DFT results

CH2* → CH* + H* on Ir(111) already carrying 5.8 × 10¹⁴ I adatoms/cm², surface cell area 1.03 nm² by harmonic transition-state theory on r²SCAN+rVV10//rev-vdW-DF2 (remark: the same calculation in rev-vdW-DF2 missed its lab check on clean surfaces' barriers; an adsorbed state may be short-lived; the saddle is mainly another motion than the bond's breaking) -> log10 of the forward rate constant in s⁻¹ (200 °C) 12.3, log10 of the forward rate constant in s⁻¹ (300 °C) 12.5, log10 of the forward rate constant in s⁻¹ (400 °C) 12.5
aqueous conversion of [Ce(H3SiO4)(H2O)7]²⁺ (dodecahedral, doublet, ligand bound by 1 O, protonated at O ×3) to [Ce(H3SiO4)(H2O)8]²⁺ (capped square antiprismatic, doublet, ligand bound by 1 O, protonated at O ×3), balanced by liquid water; ligand, in any protonation state: silicate by ωB97M-V/SMD//B3LYP-D4 with no outer waters (remark: not checked against measurements) -> standard Gibbs energy change at 25 °C 13.8 kJ/mol